Simulation summary

amorphous In-Zn-O with In:Zn = 1:3, Zn atom (bonded to 3 O; to 4 O without the defect; 2.30 Å from the defect) at an O vacancy (charge +2; the missing O was bonded to 1 In and 4 Zn; nearest metals Zn at 2.0 Å, Zn at 2.1 Å, Zn at 2.3 Å, In at 2.4 Å and Zn at 3.0 Å) | HSE06 on r²SCAN geometries (remark: such values missed their lab check; a learned potential made the glass; includes a lasting rearrangement of the glass) | quadrupole coupling C_Q of ⁶⁷Zn: 50.3 MHz
C on O's site with added H near the interface of amorphous Al2O3 on amorphous InGa3Zn2O8, 1.8 Å into the amorphous InGa3Zn2O8 from interface 1 | HSE06 (remark: one site in one model; one charge is only metastable; the glass itself may hold the carrier; includes a wider rearrangement of the stack; its depth differs with its charge; this method missed its lab check) | transition level above valence band of amorphous InGa3Zn2O8 (+1/0): 2.90 eV
nickel interstitial in amorphous HfAl₂O₅, defect charge 0, energetically preferred site of each cell, arithmetic mean over cells | r²SCAN+rVV10 on r²SCAN geometries (remark: not checked against measurements; a learned potential made the glass) | solution energy (against bulk Ni): 1.80 eV | solution energy (against a free Ni atom): -3.05 eV
1L-GaS on polar 1L-Ga₂Te₃ (α-In₂Se₃ type), 2×2 on √3×√3 R30°, polar layer lattice-matched by strain and polarized away from GaS, contact on its octahedral side | rev-vdW-DF2 (remark: not checked against measurements; sensitive to the choice of valence shells) | interlayer binding energy: 13.33 meV/Å² | interlayer spacing between the facing atomic planes: 3.510 Å
orthorhombic antipolar HfO₂ (space group No. 61, Pbca) containing gadolinium on 6.25% of its cation sites and charge-balancing oxygen vacancies on 1.56% of its O sites, polar-phase (111) in-plane lattice, ε_∥ = -2%, this phase in its lowest-energy epitaxial orientation, single quasirandom Hf₃₀Gd₂O₆₃ supercell | LDA (remark: not checked against measurements) | shortest edge of the pseudocubic cell: 4.957 Å | middle edge of the pseudocubic cell: 4.995 Å | longest edge of the pseudocubic cell: 5.143 Å
Al₂SiO₅ in non-crystalline form, reaction Si-O + HCl → Si-Cl + H-O of one molecule with one Si-O bond, at one 1.6 Å bond chosen for a low-energy saddle point, where the Si under attack has 4 O neighbours and the leaving O has 1 Si and 1 Al, its other bond lying at 115° to this one | r²SCAN on r²SCAN+rVV10 geometries (remark: the same calculation in r2SCAN+rVV10 missed its lab check on reaction energies; a learned potential made the glass; other bonds change too; the search is unsure in glasses with a metal; the molecule falls apart with no barrier; the attacked bond doesn't fully break) | reaction energy (from the free gas and the empty glass, negative if favourable): 0.71 eV
amorphous SiO2 with 4.1 OH per nm², reaction O-H* + O-Sn(OMe)3* → (O)2Sn(OMe)2* + MeOH (later ligand exchange; following O-H* + Sn(OMe)4 → O-Sn(OMe)3* + MeOH; the grafted Sn is bonded to one O and one OH of the surface), 1.45 nm² cell | HSE06-D3(BJ)//r²SCAN+rVV10 with a ωB97M-V cluster correction (remark: r2SCAN+rVV10 missed its lab check on barriers; one patch of a glass that a learned potential made) | activation barrier: 0.67 eV | reverse barrier (from the adsorbed products): 0.74 eV | overall barrier (largest rise from any state to a later one, desorption included): 0.82 eV
amorphous In-Ga oxide (In:Ga = 1:1), Ga atom (bonded to 4 O; 3.78 Å from the defect) at interstitial H (charge -1; as H on metal; nearest metals In at 1.7 Å, Ga at 2.7 Å, In at 2.8 Å, Ga at 2.8 Å and Ga at 3.4 Å) | HSE06 on r²SCAN geometries (remark: such values missed their lab check; a learned potential made the glass; usually not the lowest form at this charge) | quadrupole coupling C_Q of ⁷¹Ga: 18.2 MHz
gallium nitride, cadmium substitutional on gallium adjacent to a magnesium substitutional on gallium, charge 0, spin 1, about Cs symmetry, nucleus: Ga with 4 N at 1.92 to 1.94 Å, 1.92 Å from the atom with the most spin, mean of 2 alike | r²SCAN on HSE06 geometries | quadrupole coupling eQVzz/h of ⁶⁹Ga: 7.24 MHz | net spin on the atom (in its Voronoi cell): -0.005 electrons
silicon, gold on a lattice site adjacent to a vanadium interstitial, charge +2, spin 1, about C2v symmetry, nucleus: Si with 4 Si at 2.34 to 2.42 Å and 1 V at 2.47 Å, 2.47 Å from the atom with the most spin, mean of 2 alike | DD-PBE0 on HSE06 geometries (remark: rough, as it's sensitive to the k-mesh; the isotropic part lacks core polarization) | isotropic ²⁹Si hyperfine coupling a: 16.6 MHz | axial ²⁹Si hyperfine coupling b (A∥ = a + 2b): 0.97 MHz
monoclinic zirconia, niobium substitutional on zirconium adjacent to a fluorine interstitial, charge -1, spin 1/2, about C1 symmetry, nucleus: Zr with 7 O at 2.05 to 2.30 Å, 3.38 Å from the atom with the most spin | HSE06 (remark: hardly checked against measurements for such a metal; the isotropic part is numerically unsure by about 3 MHz; the isotropic part lacks core polarization) | principal ⁹¹Zr hyperfine value (smallest in size): -4.41 MHz | principal ⁹¹Zr hyperfine value (middle in size): -5.24 MHz | principal ⁹¹Zr hyperfine value (largest in size): -6.00 MHz
amorphous Si2N2O with 1.7 NH2, 3.4 OH and 3.4 NH per nm², O atom (in HO2; bonded to H and O; accepting an H bond from O, donating an H bond to N) of the adsorbed product of the step NH2* + H2O2 → OOH* + NH3, coverage 0.85 per nm² | PBEsol ΔSCF on r²SCAN+rVV10 geometries (remark: not checked against measurements; one small patch, and a learned potential made the glass; the surface is metastable, as it has a lower form; the product may have lower forms; less sure, as electrons probably drifted into a level that the hole pulls down) | core-level O 1s binding-energy shift (relative to O bonded to H and O in gaseous H2O2): -2.39 eV
N on O's site near the interface of amorphous SiO2 on amorphous InGaZnO4, 0.3 Å into the amorphous SiO2 from interface 1, at a site bonded to 1 In + 1 Si + 1 Zn | HSE06 (remark: one site in one model) | net spin moment (charge state +3): 2 μB | length of the N atom's shortest bond, to O (charge state +3): 1.249 Å | intrinsic atomic orbital (IAO) charge of the N atom (charge state +3): -0.02 e | largest Hirshfeld spin of one atom, on N (charge state +3): 1.25 μB
p(2×2) asymmetric-dimer reconstruction of clean Ge(100), adsorbed product of the step AlMe2* → AlMe* + Me* (earlier: AlMe3 monomer dissociates at its bond to Me), θ = 0.78 nm⁻² | r²SCAN on r²SCAN+rVV10 geometries (remark: the product may have lower forms) | shift of the vacuum level by the adsorbate (relative to the adsorbate-free surface): -0.47 eV
beta-gallium oxide, calcium substitutional on gallium adjacent to a missing gallium atom, first Ga site 4-coordinate by O, mean 1.84 Å, second Ga site 6-coordinate by O, mean 2.00 Å, spin-only moments 0 μB (charge -2) and 1 μB (charge -3), charge -2 in a higher-lying local minimum | DD-r²SCAN (remark: one charge is never the lowest (negative U); may be a broken-symmetry spin state; the pair isn't bound at some charges; an unsure charge correction; the host also self-traps holes; such values missed their lab check) | vertical emission energy if radiative (hole capture at charge -3): 1.13 eV | vertical photoionization energy (hole release from charge -2): 3.93 eV
hydroxylated wurtzite ZnO(0001), with 5.6 bridging OH per nm², ordered monolayer of the aminosilane C10H17NSi (O-H* + R-SiMe2(NMe2) → O-SiMe2R* + HNMe2, R = phenyl) | r²SCAN+rVV10 on rev-vdW-DF2 geometries (remark: not checked against measurements; the polar slab has an unscreened field; a small difference, which magnifies errors; at one density or more, includes a rearrangement of the surface) | reaction energy per added molecule (on going from 2.22 to 2.77 per nm², negative if favourable): -0.5 eV
ditungsten nitride (I4₁/amd, no. 141), freestanding [110]-oriented nanowire, 0.55 nm in diameter,, W₈N₄ per period, 12 atoms in total | r2SCAN (remark: not checked against measurements; partly reconstructed from the ideal cut; magnetic here, unlike the bulk, perhaps spuriously) | excess energy over the bulk crystal (0 K): 1.497 eV/atom | excess energy per nominal surface area (0 K): 2.74 J/m²
bare Rh(111), ordered monolayer of the phosphonic acid C2H7O3P (R-PO(OH)2 → RPO3H* + ½ H2, R = ethyl), 4.6 molecules per nm², 2 per cell | r²SCAN+rVV10 on rev-vdW-DF2 geometries (remark: this kind of calculation missed its lab check; such changes were mostly too negative) | change in work function on coating: -2.30 eV
aqueous reaction in which HF breaks the Ge-Ge bond of the Ge model cluster Ge(GeH₃)(OH)₂-GeH₃, no further explicit waters, etchant at 1 mol/L, an alternative to the lowest path found, dissociative path | ωB97M-V/C-PCM//B3LYP-D4 (remark: this method missed its lab check; ωB97M-V's barriers for Ge and SiGe are far above those from measured etch rates) | Gibbs energy barrier at 25 °C (largest rise from the reactants or any minimum reached first): 206.0 kJ/mol
Ru(101̄0) + 1.1 Cl nm⁻² (terrace), etch step *RuOCl2 + *Cl → RuOCl3(g) (the Ru is an adatom, and takes Cl from the terrace), 0.92 nm² surface cell | r²SCAN+rVV10 (remark: r2SCAN+rVV10's magnetism here may be an artefact) | zero-point correction to the activation barrier: -0.01 eV
HZO (Pc, no. 7), tungsten substitutional on hafnium adjacent to an oxygen interstitial, polar orthorhombic phase, Hf and Zr in alternate (001) planes, charge 0, at a 3-fold site of O, C1 symmetry, local vibrational mode: the 2nd highest of 2, mostly of atoms other than the defect's O | PBEsol at r²SCAN's lattice (remark: its lab check passed, but had no case like this; may lie within the host's longitudinal optical band) | harmonic wavenumber: 796 cm-1
amorphous InGaZnO4 with 6.9 OH per nm², band of the O-H stretch of hydrogen-bonded OH bonded to Ga and In (the lower in wavenumber of 2 such; one mode per cell) at the reacting site after the step O-H* + O-WF5* → (O)2WF4* + HF (earlier: WF6 binds at O-H and loses F as HF), 1.2 nm² cell | rev-vdW-DF2 (remark: one small patch, and a learned potential made the glass; the product may have lower forms) | mean length of the stretching bonds: 1.006 Å
amorphous Ga-Zn-O with Ga:Zn = 5:1, Ga atom (bonded to 4 O; 2.99 Å from the defect) at interstitial H (charge +1; as a hydroxyl; nearest metals Ga at 2.3 Å, Ga at 2.4 Å, Ga at 2.7 Å, Ga at 2.9 Å and Ga at 3.0 Å) | HSE06 on r²SCAN geometries (remark: such values missed their lab check; a learned potential made the glass) | quadrupole coupling C_Q of ⁷¹Ga: -11.9 MHz
titanium disilicide (Cmcm, no. 63), tungsten substitutional on titanium, chemical potentials bounded by the elemental phases or spontaneous vacancy formation, competing compounds not considered | RPBE on r²SCAN geometries (remark: not checked against measurements) | solution energy (Ti-rich, W from bulk W): 1.58 eV | solution energy (Si-rich, W from bulk W): 0.21 eV
CH₃CHCHN(CH₃)CH₃ adsorbed on θ-CuAl₂(101) (Al/Cu-terminated) | detailed balance with unit sticking on rev-vdW-DF2 (remark: this method missed its lab check on binding energies) | log10 of the desorption rate constant in s⁻¹ (200 °C): 8.4 | log10 of the desorption rate constant in s⁻¹ (300 °C): 9.9 | log10 of the desorption rate constant in s⁻¹ (400 °C): 11.0
atomic I adsorbed on Al-terminated γ-TiAl(110) precovered with 17.5 Al per nm², 1.37 nm² cell | rev-vdW-DF2 | net Bader charge on the adsorbate: -0.72 e | work function change on adsorption: -0.06 eV | highest harmonic wavenumber of the adsorbate: 105 cm-1
hafnium oxide (Pca2₁, no. 29), fluorine substitutional on oxygen adjacent to a scandium substitutional on hafnium, charge +1, spin 1/2, on the O site with 3 Hf at a mean 2.10 Å, about C1 symmetry, nucleus: O with 2 Hf at 2.14 to 2.24 Å and 1 Sc at 2.27 Å, with the most spin | HSE06 (remark: a lower, rearranged state exists; the electron may be partly the host's own) | net p spin on the atom (in its PAW sphere): 0.652 electrons
the reaction CHC* → CH* + C* on Al/Cu-terminated η2-CuAl(001) (axes b < c < a) | rev-vdW-DF2 (remark: the surface itself rearranges) | C-C distance in the transition state (breaking bond): 2.07 Å | magnitude of the transition state's imaginary frequency (rigid slab): 330 cm-1 | net Bader charge on the adsorbate in the transition state: -2.97 e | zero-point correction to the forward barrier: -0.04 eV
Pt_Mo in a-Mo₂C, averaged over the different sites | r2SCAN (remark: not checked against measurements; a learned potential made the glass; sites were chosen for an easy hop of the host's atom) | barrier to hop into a neighbouring Mo vacancy: 0.74 eV
AlN(0001) with a 3:4 ratio of adsorbed F to top-layer Al, surface F atom (bonded to Al, and to Zn of the adsorbate; 0.1 Å below the adsorbate-free surface's top heavy atom) beside intact adsorbed ZnEt2, θ = 1.00 nm⁻² | PBEsol ΔSCF on r²SCAN+rVV10 geometries (remark: its lab check passed, but had no case like this; the slab has an unscreened polarization field; the slab's own field lowers the top's lines by roughly 0.55 eV against the substrate's; at best metastable, as a reacted form is lower; a bond of the surface opens) | core-level F 1s binding energy (from the vacuum level of the adsorbate-free surface, calibrated to one measured line): 691.67 eV
As₂Se₃ in non-crystalline form, one CO molecule | transition-state theory on r²SCAN+rVV10 (remark: not checked against measurements; a learned potential made the glass; uncertain by an order of magnitude or more; a real film may be far more permeable; in some cells a lower path may be missing, or one of the path's saddles is unconfirmed, so the barrier may be too low) | log10 of the permeability in mol/(m s Pa) (dilute gas, 25 °C, median over 5 cells): -30.2 | log10 of the permeability in mol/(m s Pa) (dilute gas, 200 °C, median over 5 cells): -24.7 | log10 of the permeability in mol/(m s Pa) (dilute gas, 400 °C, median over 5 cells): -21.7
adsorbate-free Mo (110) facet, Zn atom (in CH3Zn; bonded to C, and to 3 Mo of the surface) of reacted ZnMe2 (split into CH3Zn (on Mo) and CH3 (on Mo)), θ = 0.89 nm⁻² | RPBE ΔSCF on r²SCAN+rVV10 geometries (remark: not checked against measurements; other products may be lower) | core-level Zn 2p3/2 binding-energy shift (relative to Zn bonded to 2 C in gaseous ZnMe2, after adding the adsorbate-free surface's work function): -3.17 eV